r²SCAN predicts that Ag₂CuSnSe₄ (#82) has a density of states within about 0.4 eV of the Fermi level of 0.546 states/eV per atom. r²SCAN+D4 predicts that substitutional tellurium in a sheet of phosphorus (P) (1/48 substitution) (remark: doubtful) has a work function of 4.4 eV. r²SCAN predicts that an yttrium substitutional on strontium in cubic ordered Sr<sub>0.125</sub>Ca<sub>0.875</sub> (Fm-3m) (1/4 substitution) has a substitution energy of 0.4 eV. MS-PBEl predicts that the (001) face of orthorhombic magnesium sesquicarbide (Mg<sub>2</sub>C<sub>3</sub>) (Pnnm) (5.6-Å-thick slab) has a calculated smallest direct gap of 1.026 eV. HSE06 predicts that the (100) face of tetragonal MgLaIrSi<sub>2</sub> (I-4m2) (6.2-Å-thick slab) has a work function of 3.7 eV. HSE06 predicts that the (100) face of monoclinic NiAgZn<sub>4</sub> (C2/m) (4.3-Å-thick slab) has a density of states within about 0.2 eV of the Fermi level of 0.425 states/eV per atom. PBEsol gives tetragonal Ta<sub>2</sub>MnCuPt<sub>12</sub> (I4/mmm) a density of states within about 0.4 eV of the Fermi level of 0.619 states/eV per atom, a spin polarisation near the Fermi level of 11.47 %, a largest spin moment on one atom of 3.851 μB and an energy of mixing from TaMnPt6 and TaCuPt6 in the P4/mmm structure of 0.562 meV/atom. MS0 gives a slab cut parallel to the (100) plane of CuAsSe<sub>2</sub> (around 8 Å in thickness, indices relative to the ordered structure's axes) an electron affinity of 4.5 eV. mTASK gives the (110) face of monoclinic Sc<sub>2</sub>Zr<sub>2</sub>O<sub>7</sub> (C2/m) (5.3-Å-thick slab) an ionization potential of 6.7 eV. r²SCAN predicts that monoclinic FeCoPt<sub>5</sub>Ni<sub>3</sub> (Cm) has a density of states within about 0.4 eV of the Fermi level of 0.807 states/eV per atom, a spin polarisation near the Fermi level of -55.65 % and a largest spin moment on one atom of 3.336 μB. r²SCAN+D3(BJ) predicts that an atomically thin sheet of orthorhombic gold difluoride (AuF<sub>2</sub>) (Cmce) (1-layer-thick film) has a cleavage energy of 0.5 J/m². PBEsol gives a mercury substitutional on aluminum (site 5 of 5) in monoclinic Ni<sub>2</sub>Al<sub>9</sub> (P2<sub>1</sub>/c) (1/36 substitution) a substitution energy of 0.6 eV. HSE06+D3(BJ) gives orthorhombic SnSTe (Pmc2<sub>1</sub>) a calculated band gap of 0.0 eV. vdW-DF-cx predicts that a germanium substitutional on gallium in hexagonal LaRu<sub>2</sub>Ga<sub>3</sub> (P6/mmm) (1/18 substitution) has a density of states within about 0.4 eV of the Fermi level of 0.797 states/eV per atom. PBEsol predicts that a (001) film of ZnWO4 (about 8 Å thick ({101} on the underlying tetragonal axes), with S for the outermost O) has an ionization potential of 6.6 eV. LDA predicts that the (100) face of orthorhombic dicalcium cuprate (Ca<sub>2</sub>CuO<sub>3</sub>) (Immm) (6.5-Å-thick slab) has a work function of 2.8 eV.